| Compound | Symmetry | Functional | Result |
|---|---|---|---|
| Ti2SbS | R3m | r2SCAN meta-GGA | resistivity times mean free path along worst axis 13.9 ×10⁻¹⁶ Ω m² |
| Ba4CaTa3O12 | Im-3m | r2SCAN meta-GGA | elastic constant (C11) 296 GPa; elastic constant (C12) 85.1 GPa; elastic constant (C44) 77.2 GPa |
| triclinic NaEuP3O9 | P-1 | r2SCAN meta-GGA | mean Bader basin volume (Na) 8.5 Å³; mean Bader basin volume (Eu) 18.2 Å³; mean Bader basin volume (P) 2.9 Å³; mean Bader basin volume (O) 16.5 Å³ |
| Na2PO3F | P212121 | r2SCAN meta-GGA | nearest neighbours (P–O) 1.51 Å; nearest neighbours (P–F) 1.61 Å; nearest neighbours (Na–O) 2.26 Å; nearest neighbours (Na–F) 2.27 Å |
| hexagonal CaMnGe3 | P63/mmc | r2SCAN meta-GGA | volume 18.6 Å³ per atom |
| monoclinic CsLiBaP2O7 | P21/c | r2SCAN meta-GGA | mean Bader charge (Cs) 0.91 e; mean Bader charge (Li) 0.91 e; mean Bader charge (Ba) 1.67 e; mean Bader charge (P) 3.85 e; mean Bader charge (O) -1.60 e |
| SrLaCuSbO6 | Pc | r2SCAN meta-GGA | mean electron effective mass 9.10 electron masses |
| tetragonal La2Pd3GeSi4 | P-4m2 | r2SCAN meta-GGA | mean Bader charge (La) 1.55 e; mean Bader charge (Pd) -1.06 e; mean Bader charge (Ge) -0.38 e; mean Bader charge (Si) 0.11 e |
| rhombohedral NaLuPo2 | R-3m | r2SCAN+rVV10 | electron mass (in the ab plane) 0.37 m_e; electron mass (along c) 0.80 m_e |
| monoclinic LiHgPuO5 | C2/c | r2SCAN meta-GGA | electron mass (at 4° from [101]) 1.8 m_e; electron mass (at 15° from [10−1]) 7.0 m_e |
| WRhPdPt | P4mm | r2SCAN meta-GGA | absorption of a small sphere in water (400 to 700 nm) 9.9 μm²/μm³; absorption of a small sphere in water (700 to 1350 nm) 3.0 μm²/μm³ |
| tetragonal Co4Rh3 | I4/mmm | r2SCAN meta-GGA | nearest neighbours (Co–Co) 2.47 Å; nearest neighbours (Co–Rh) 2.58 Å |